Crystal	Case	Method	Remark	Peak cross-section of the O K-edge absorption (1st of 3 peaks) [Mb]	Peak cross-section of the O K-edge absorption (2nd of 3 peaks) [Mb]	Peak cross-section of the O K-edge absorption (3rd of 3 peaks) [Mb]
amorphous InGaZnO₄ with a low mass density of 5.24 g cm⁻³	O atom (neighbours Ga at 1.87 Å (which has 4 O), Ga at 1.94 Å (5 O), Zn at 1.99 Å (4 O)), defect-free, quenched sample 2, 1 eV broadening, energy scale calibrated to ZnO's measured peak	r²SCAN with half a core hole	not checked against measurements; a learned potential made the glass	0.83	0.89	1.13